Calculated properties

BLYP predicts that Rb$_4$AgH$_5$ (R$\bar{3}$m) has a theoretical E$_g$ of 1.09 eV.
HSE predicts that chalcopyrite cadmium germanium diarsenide has a theoretical E$_g$ of 0.43 eV. Experiment gives CdGeAs2 (I-42d) a band gap of 0.52 eV (298 K).
LAK predicts that Cs$_4$BeAs$_2$ (R$\bar{3}$m) (remark: doubtful: it includes the strain energy of another functional's geometry) has an E$_f$ of -0.51 eV per atom.
GGA-PBEsol predicts that WNi3Zn2 (P4/mmm) has a stiffness matrix element C33 of 239.4 GPa, a stiffness matrix element C44 of 137.2 GPa, a Voigt-Reuss-Hill Poisson ratio ν$_{VRH}$ of 0.298, a v$_L$ (polycrystal) of 5.361 km/s, a transverse sound velocity v$_t$ of the polycrystalline aggregate of 2.873 km/s and a Debye temperature from elastic constants of 417.6 K.